Simulation summary

At the DD-RSH-CAM level, gadolinium on the hafnium site in baddeleyite-type HfO₂ (remark: 4f levels left out) shows an ε(-1/+1) − Ev of 1.48 eV and an Ec − ε(-1/+1) of 5.39 eV.